r²SCAN+rVV10 run on amorphous Ta2O5 network, reaction Ta-O + H2O → Ta-OH + H-O of one molecule with one Ta-O bond, at one 1.92 Å bond picked for a low product, with the attacked Ta bonded to 6 O, and the leaving O to 2 Ta at an angle of 143° to the bond, before the molecule comes (remark: a learned potential made the glass) finished: atoms-in-molecules (AIM) charge on the Ta undergoing attack = 2.99 e, Bader charge on the leaving O atom = -1.19 e
RPBE run on [1-10] symmetric tilt Σ33(441) GB in body-centred cubic Mo (remark: not checked against measurements) finished: work of separation = 3.84 J/m2
rev-vdW-DF2//r²SCAN+rVV10 run on amorphous InGaZnO4 with 6.9 OH/nm², reaction [C6H5N]H* + Hf(NMe2)4 → [C6H5N]Hf(NMe2)3* + HNMe2 (Hf(NMe2)4 = tetrakis(dimethylamido)hafnium) at a full inhibitor layer of aniline (bound by aniline + OH* → C6H6N* + H2O; 4.3 per nm²), 1.16 nm² periodic slab model (remark: not checked against measurements; a higher saddle may lie on the way; from a constrained structure, not a true saddle; one patch of a glass that a learned potential made; the slab has a lower form) finished: transition-state energy relative to the separated reactants = 2.47 eV, E_TS − E_IS, with the adsorbed state as initial state (IS) = 3.17 eV
DFT (r2SCAN) run on In-Zn-O in the amorphous phase (In:Zn at. ratio 5:1), H atom (neighbours In at 1.83 Å (which has 4 O), In at 2.06 Å (5 O), In at 2.10 Å (4 O); nearest O at 2.42 and 2.56 Å; H at 2.29 Å) at an O vacancy holding two H (charge 0; as two H on metals; the missing O was bonded to 3 In; nearest metals In at 2.0 Å, In at 2.1 Å, In at 2.3 Å, In at 2.8 Å and In at 3.3 Å) (remark: such values missed their lab check, which had only other elements; a learned potential made the glass; the sign means little, as η is near 1) finished: ²H quadrupole coupling constant C_Q = 0.045 MHz, η_Q = 0.95
ωB97M-V/SMD//B3LYP-D4 with 12 explicit outer waters run on binding of NO3⁻ to [TaO(OH)3(H2O)2] in water with uptake of one H⁺ to form [Ta(NO3)(OH)4(H2O)] and H2O, ligand, in any protonation state: nitrate (remark: not checked against measurements, and ωB97M-V/SMD's mean absolute error on binding constants is 1.8 log units) finished: common logarithm of the reaction equilibrium constant at 25 °C = 2.5, Δ_rG° at 25 °C = -14.1 kJ/mol
ωB97M-V//ωB97X-D3(BJ) run on gas-phase dissociation SiH3(iBu)⁺ → SiH3 + iBu⁺ (rearranged) (remark: not checked against measurements) finished: fragmentation energy at 0 K = 0.50 eV
harmonic transition-state theory on optB88-vdW//rev-vdW-DF2 run on reaction W((CH3)3CN)(N(CH3)2)2* → W((CH3)3CN)(N(CH3)2)* + N(CH3)2* on Si-terminated tetragonal WSi2(112) (remark: the same calculation in rev-vdW-DF2 missed its lab check on barriers; the barrier may be too low, as DFT didn't follow the whole path) finished: log₁₀ of the forward rate constant k_f (s⁻¹) at 200 °C = 11.9, log₁₀ of the forward rate constant k_f (s⁻¹) at 300 °C = 12.1, log₁₀ of the forward rate constant k_f (s⁻¹) at 400 °C = 12.3, log10 of the reverse rate constant in s⁻¹ at 300 °C, per site at unit coverages = 4.6
ωB97M-V//ωB97X-D3(BJ) run on gas-phase dissociative electron attachment e⁻ + As(OEt) → As + OEt⁻ (remark: not checked against measurements) finished: thermodynamic energy threshold E_thr at 0 K = 1.13 eV
HSE06 on r²SCAN+rVV10 geometries run on wurtzite Al0.83Sc0.17N doped with 33.3% Ga on the cation sites, 0 GPa, one Al24Ga16Sc8N48 quasirandom supercell, lowest of the unconstrained ferroelectric switching paths found, 48 formula units finished: calculated band gap E_g (at the transition state) = 4.02 eV
r²SCAN on r²SCAN+rVV10 geometries run on unsupported 6-cation-layer (100) slab cleaved from ferroelectric o-HfO2 (Pca21), polar along c, 1 × (2 N in place of 3 O) on each face of the 25 Å² cell (remark: not checked against measurements) finished: surface formation energy (mean of both faces, relative to the crystal and free NH3 and H2O at 0 K) = 5.64 J/m2, ΔE vs. bulk m-phase (P21/c) and free NH3 and H2O at 0 K = 1545.4 meV per cation, ΔE_bulk of the parent phase relative to the m-phase (P21/c) = 61.7 meV per cation, ΔE per 3 O → 2 N substitution (vs. bare film, NH3 in, H2O out, negative if favorable) = 6.219 eV, magnitude of the vacuum-level step across the film = 0.01 eV
r²SCAN-D4//ωB97X-D3(BJ) run on gaseous tmeda, name: tetramethylethylenediamine finished: adiabatic ionization energy = 6.60 eV
CCSD(T)//ωB97X-D3(BJ) run on gaseous TiCl2(OH), name: dichloro(hydroxo)titanium (remark: not checked against measurements) finished: EA_vert = 0.92 eV
r²SCAN+rVV10 run on amorphous Al2O3 with 7.2 OH per nm², reaction O-H* + AlMe2(OiPr) → O-AlMe2* + iPrOH (AlMe2(OiPr) = isopropoxodimethylaluminium) at a full inhibitor layer of acetic acid (bound by AcOH + OH* → C2H3O2* + H2O; 5.4 per nm²), less one molecule per cell,, 1.11 nm² cell (remark: one patch of a glass that a learned potential made; the reference layer relaxed to a lower form; the slab has a lower form) finished: smaller reactive H-O separation at the transition state = 1.19 Å, TS H···O distance, longer reacting contact = 1.26 Å, smaller reactive Al-O separation at the transition state = 1.81 Å, TS Al···O distance, longer reacting contact = 2.04 Å
r²SCAN+rVV10 run on slab of AlN(0001) passivated with NH2 on ¾ of its uppermost Al atoms and NH3 on the remaining ¼, after one-for-one replacement of NH2 by Br to a coverage of 6.0 Br/nm², reaction NH2(surface) + 1/2 Br2(g) → Br(surface) + 1/2 N2(g) + H2(g), in-plane supercell area: 1.00 nm2 (remark: not checked against measurements; a rebuilt layer, which a real surface needn't reach; the polar slab has an unscreened field) finished: cumulative average reaction energy up to this coverage, starting from zero = -0.19 eV
r²SCAN-D4//ωB97X-D3(BJ) run on gas-phase dissociative electron attachment e⁻ + InMe3(thf) → InMe2(thf)⁻ (as loosely held pieces) + CH3, thf: tetrahydrofuran (remark: not checked against measurements) finished: thermodynamic energy threshold E_thr at 0 K = 1.57 eV
harmonic transition-state theory on rev-vdW-DF2 run on cyclo[CCCH2CH2CCHCH2CH]_ads → cyclo[CCCH2CH2CCCH2CH]_ads + H_ads at the rhodium (211) surface (remark: this method missed its lab check on barriers) finished: log₁₀ of the forward rate constant k_f (s⁻¹) at 200 °C = 11.2, log₁₀ of the forward rate constant k_f (s⁻¹) at 300 °C = 11.5, log₁₀ of the forward rate constant k_f (s⁻¹) at 400 °C = 11.7, log10 of the reverse rate constant in s⁻¹ at 300 °C, per site at unit coverages = 4.7
rev-vdW-DF2 run on the reaction AlH(CH2CHCH2)* → AlH* + CH2CHCH2* on Al/Rh-terminated RhAl(110) (remark: this method puts whole depositions too far uphill) finished: reaction energy relative to isolated adsorbed species, without coadsorbate interactions = -0.09 eV
DFT (LDA) run on wurtzite ZnO with Mg on 50% of the cation sites, (0001) film at +2% biaxial strain, one quasi-random Zn24Mg24O48 cell (remark: not checked against measurements) finished: ε_⊥(0) relative to c at fixed strain = 7.13, ε_33^S (static) = 8.86
scalar-relativistic ωB97M-V run on isolated neutral Ca–Pt diatomic system, lowest electronic state found, head-on collision, vs. center-of-mass energy (remark: not checked against measurements) finished: classical turning point at 300 eV = 0.853 Å, classical turning point at 1000 eV = 0.628 Å, classical turning point at 3000 eV = 0.4447 Å
ωB97X-D3(BJ) run on association complex formed by RhF6 and AlCl3 in the gas phase before they exchange ligands to yield RhClF5 and AlCl2F, quartet PES finished: entropy with respect to the infinitely separated reactants (298 K, 1 bar) = -142.6 J/(mol K), d(F–Al) of the additional bond between the reactants = 1.87 Å, F-Al MBO (additional reactant–reactant bond) = 0.55, Hirshfeld partial charge summed over the first reactant's atoms = -0.14 e, α minus β electron population on the first reactant's atoms = 1.99
r²SCAN+rVV10 run on non-polar orthorhombic (Pbcn) HfO2 with La on 3.12% of the cation sites and Ta on 3.12% of the cation sites, stress-free, one quasi-random Hf30LaTaO64 cell finished: effective coordination number of lanthanum = 6.0, average first-shell bond length of La = 2.353 Å, effective coordination number of hafnium = 5.8, average first-shell bond length of Hf = 2.081 Å, effective coordination number of tantalum = 5.7, average first-shell bond length of Ta = 1.990 Å
PBEsol ΔSCF on r²SCAN+rVV10 geometries run on Ir(111), with a quarter layer of O in fcc hollows (2×2), Cl atom (bonded to Ir of the surface) of reacted SiMe3Cl (split into C3H9Si (on O) and Cl (on Ir)), coverage 0.98 per nm² (remark: not checked against measurements; other products may be lower) finished: core-level Cl 2p3/2 binding-energy shift (relative to Cl bonded to Si in gaseous SiMe3Cl, after adding the adsorbate-free surface's work function) = -2.37 eV
rev-vdW-DF2 on r²SCAN+rVV10 geometries run on single K atom adsorbed on a free-standing 1H-MoS2 monolayer containing one substitutional Nb at one Mo site (remark: not checked against measurements) finished: barrier to cross the sheet from its landing position = 11.60 eV
DFT (r2SCAN) run on lithium metatantalate (LiTaO3) (#161), structure type LiNbO3, shear plane (01-12), shear direction [0-111], other σ_ij = 0 finished: stiffness of the softest long-wavelength acoustic mode at a shear strain of 17.5% = 3.1 GPa